{"formula": "CrSCl", "sg": "P3m1", "case": "sheet, 2 layers", "xc": "HLE17", "net spin moment [μB per atom]": 1.00}
{"formula": "Ti₅Hf₄Ni₉", "sg": "P31m, trigonal", "xc": "WC", "net spin moment [μB per atom]": 0.09}
{"formula": "MoP", "sg": "I41md", "case": "(110) surface, 5.6 Å film", "xc": "r2SCAN+SOC", "vacuum work function [eV]": 4.44}
{"formula": "(101) GaInTe₂ surface", "sg": "I4/mcm, tetragonal", "case": "t_film = 7.8 Å", "xc": "HISS", "calculated minimum vertical band gap [eV]": 1.087}
{"formula": "Al₃Ga₄AsSb₆", "sg": "P1, triclinic", "case": "neutral arsenic-on-aluminum antisite defect (site 1 of 3), 42-atom supercell, elemental reference states", "xc": "PET-OMat-S (machine-learned potential)", "E_f [eV]": 1.29}
{"formula": "Ag₂Mg₅Ca", "sg": "Immm, orthorhombic", "xc": "PET-OMat-S (machine-learned potential)", "V/N [A^3/atom]": 23.3}
{"formula": "Sn₂Co", "sg": "I4/mcm, tetragonal", "case": "gallium on the cobalt site, on 1 of 8 sublattice sites", "xc": "DFT (r2SCAN)", "mean density of states in a window of roughly ±0.4 eV centred on EF [states/eV per atom]": 0.497}
{"formula": "Sn₃Pd₂RhY₃", "sg": "P6̄2m, hexagonal", "xc": "PET-OMat-S (machine-learned potential)", "remark": "without LO-TO splitting", "highest optical phonon frequency at Γ [1/cm]": 181}
{"formula": "RuIrCuAl", "sg": "P4mm", "xc": "MACE-MPA-0 (machine-learned potential)", "remark": "without LO-TO splitting", "highest optical phonon frequency at Γ [1/cm]": 250}
{"formula": "InZn₂Au₂", "sg": "I4/mmm, tetragonal", "case": "lead on the indium site, on 1 of 5 sublattice sites", "xc": "WC", "mean density of states in a window of roughly ±0.4 eV centred on EF [states/eV per atom]": 0.305}
{"formula": "YZrSe3", "sg": "P21/m", "xc": "r2SCAN+SOC", "mean density of states in a window of roughly ±0.2 eV centred on EF [states/eV per atom]": 0.580}
{"formula": "Ba2AuGa3Ge4", "sg": "P-4m2", "case": "neutral Ga vacancy (5-fold site), 40-atom cell, from the pure elements", "xc": "rev-vdW-DF2", "remark": "doubtful: it includes the strain energy of another functional's geometry", "E_f [eV]": 0.73}
{"formula": "Cu₃Ir", "sg": "P6₃/mmc, hexagonal", "case": "neutral iridium vacancy, supercell of 24 atoms, under copper-rich conditions", "xc": "DFT (PBEsol)", "E_f [eV]": 1.08}
{"formula": "(010) Si₂CGe surface", "sg": "C2/m, monoclinic", "case": "t_film = 8.8 Å", "xc": "DFT (LDA)", "vacuum work function [eV]": 4.57}
{"formula": "As2S2Se", "sg": "P21/c", "xc": "HSE06+D3", "V/N [A^3/atom]": 25.4}
{"formula": "Mg₂Ge₂PSb₃", "sg": "C2, monoclinic", "xc": "hybrid DFT (HSE06)", "GH [GPa]": 24.09, "VRH-averaged elastic modulus E [GPa]": 62.34, "Poisson's ratio (Voigt–Reuss–Hill average)": 0.294, "longitudinal wave velocity of the polycrystalline aggregate [km/s]": 4.391, "polycrystalline shear wave velocity [km/s]": 2.371, "ΘD (elastic) [K]": 257.7}
{"formula": "Al₅InP₂As₄", "sg": "P1, triclinic", "xc": "DFT (LDA)", "calculated widest gap in the density of states around EF [eV]": 1.479, "calculated HOMO-LUMO gap [eV]": 1.479}
{"formula": "TlCsBr₂", "sg": "R3̄m, rhombohedral", "case": "neutral cesium vacancy, 28-site supercell", "xc": "DFT (PBEsol)", "total spin moment per cell [Bohr magnetons]": 0.976, "maximum local spin moment [Bohr magnetons]": 0.072}
{"formula": "WTi", "sg": "R3, rhombohedral", "case": "vanadium on the titanium site (12-fold site), on 1 of 16 sublattice sites", "xc": "DFT (PBEsol)", "mean density of states in a window of roughly ±0.4 eV centred on EF [states/eV per atom]": 1.099}
{"formula": "AsSeS", "sg": "P1, triclinic", "case": "neutral selenium vacancy (site 2 of 2), 36-atom supercell, elemental reference states", "xc": "MACE-MPA-0+D3(BJ) (machine-learned potential)", "E_f [eV]": 0.22}
{"formula": "La2Ni4Sb2CN", "sg": "C2/m", "xc": "MACE-MPA-0 (machine-learned potential)", "B0 [GPa]": 96}
{"formula": "Pd2P", "sg": "Fm-3m", "case": "Cu substituting for Pd, 1 in 16", "xc": "r2SCAN+SOC", "ΔE_sub [eV]": 0.55}
{"formula": "CrMo₂VN₄", "sg": "P6̄m2, hexagonal", "xc": "hybrid DFT (HSE06)", "mean density of states in a window of roughly ±0.2 eV centred on EF [states/eV per atom]": 0.360}
{"formula": "NiWTi₂", "sg": "Fm3̄m, cubic", "case": "neutral titanium-on-nickel antisite defect, 32-atom supercell, elemental reference states", "xc": "hybrid DFT (HSE06)", "remark": "doubtful: it includes the strain energy of another functional's geometry", "E_f [eV]": 0.66}